| Compound | Space group | System | Functional | Remark | Result |
|---|---|---|---|---|---|
| Ba$_{3}$Mg$_{2}$Cu$_{2}$As$_{4}$ | P$\bar{3}$m1 | - | PBEsol | doubtful: the gap is so narrow that the bands may be crossed or inverted | theoretical E$_{g}$ 0.13 eV |
| SrGa$_{4}$O$_{7}$ | C2/c | +1.5% [010] uniaxial strain, lateral dimensions fixed | r²SCAN | - | strain energy per atom 1.601 meV/atom; longitudinal stress in uniaxial tension (+) or compression (−) 2.401 GPa |
| CoSi$_{2}$ (cobalt disilicide) | I4/mcm | - | HSE06 | without LO-TO splitting | top zone-centre optical mode 444 cm⁻¹ |
| C54 RuAl$_{2}$ | - | under uniaxial strain of +0.75% in the [010] direction | HISS | - | theoretical E$_{g}$^dir 1.899 eV; strain energy per atom 0.795 meV/atom; longitudinal stress in uniaxial tension (+) or compression (−) 2.508 GPa |
| Sc3Se2S2 | C2/m | - | PBEsol | - | bulk modulus K 67 GPa |
| Nb$_{5}$Mn | P4/mmm | - | r²SCAN | - | theoretical E$_{g}$ 0.00 eV |
| LaNiAgGa | R3m | at the lattice parameters of LaNiCuGa | PBEsol | - | N(E) within ~0.2 eV of E$_{F}$ 0.692 states/eV per atom; mean magnitude of the group velocity on the Fermi surface 3.867 10⁵ m/s |
| Ta$_{2}$NbSn$_{2}$ | P4/mbm | - | PBEsol | without LO-TO splitting | top zone-centre optical mode 245 cm⁻¹ |
| HfCuZn2 | F-43m | - | r²SCAN | - | ρ$_{calc}$ 10.38 g/cm^3; mean distance to the closest neighbouring atom 2.685 Å; cell length a 6.201 Å; mean distance between the copper site and the 8 closest atoms 2.685 Å |
| Cu$_{2}$CaSiSe$_{4}$ | I$\bar{4}$2m | - | r²SCAN | without LO-TO splitting | top zone-centre optical mode 411 cm⁻¹ |
| Mg3Cu3In | R-3m | - | PET-OMat-S (machine-learned potential) | - | G$_{H}$ 30.52 GPa; Hill-averaged Young's modulus 78.19 GPa; elastic stiffness coefficient c$_{11}$ 111.0 GPa; elastic stiffness coefficient c$_{12}$ 43.54 GPa; elastic stiffness coefficient c$_{13}$ 28.14 GPa; elastic stiffness coefficient c$_{33}$ 114.7 GPa |
| SnCGeSi$_{5}$ | Pmm2 | +2.25% [001]/[010] shear strain | r²SCAN | without LO-TO splitting | top zone-centre optical mode 672 cm⁻¹ |